First-principles data

r²SCAN+rVV10 gives TiNiCu2 (P2_1/m) a density of states within about 0.2 eV of the Fermi level of 0.596 states/eV per atom.